First-principles data

## CuPSr (F$\bar{4}$3m, no. 216)
PBEsol+D3(BJ) results
remark: without LO-TO splitting
top optical phonon: 290 cm-1